At the r2SCAN + a Boltzmann size-effect model level, CaNiIn4 in Cmcm, no. 63 ((110) top surface, current in that plane and perpendicular to [001], single crystal with fully diffuse surfaces) (remark: not checked against measurements; its bulk resistivity comes from a calculation that missed its lab check) shows a film resistivity ρ at t = 5 nm, T = 295 K of 42.5 μΩ·cm, a film resistivity ρ at t = 10 nm, T = 295 K of 31.8 μΩ·cm and a film resistivity ρ at t = 20 nm, T = 295 K of 26.0 μΩ·cm.